Simulation summary

Ir (iridium) (space group Fm-3m), O_Ir–S_Ir defect pair, with both O and S off-center,, 108 atoms in the defect-free supercell by r2SCAN (remark: the two sharing one site, which wasn't tried, may be lower) => pair separation r(O–S) for the most stable structure identified 2.82 angstrom